At the PBE level, the (112̄0) facet of Sc₃AlN₄ [R3̄m] (4.7 Å slab) shows a theoretical electronic band gap of 0.00 eV.

According to MS2, Sb substituting for Mo (next to 2 Mo, 2 Se and 4 Te) in MoSeTe [Pm] (25% Sb) has an electronic density of states near the Fermi level (within about 0.4 eV) of 0.444 states/eV per atom.